{"compound": "AlN(0001) with 75% F coverage relative to the top-layer Al sites", "system": "surface Al atom (bonded to F and 3 N; 1.7 Å below the adsorbate-free surface's top heavy atom; one of 3 alike) beside intact adsorbed SiMe3(NMe2), surface coverage 1.00 nm⁻²", "method": "HSE06 ΔSCF on r2SCAN+rVV10 geometries", "remark": "its lab check passed, but had no case like this; the slab has an unscreened polarization field; the slab's own field lowers the top's lines by roughly 0.55 eV against the substrate's; a bond of the surface opens", "XPS chemical shift of Al 2p3/2 from the substrate component [eV]": -0.45}
{"compound": "clean α-Al₂O₃(0001) slab", "system": "surface Al atom (bonded to H and 3 O; 0.6 Å above the adsorbate-free surface's top heavy atom) beside the adsorbed product of the step H2 → H* + H* (H2 dissociates at a bond to H), surface coverage 0.73 nm⁻²", "method": "HSE06 ΔSCF on r2SCAN+rVV10 geometries", "remark": "the product may have lower forms", "XPS chemical shift of Al 2p3/2 from the substrate component [eV]": -0.58}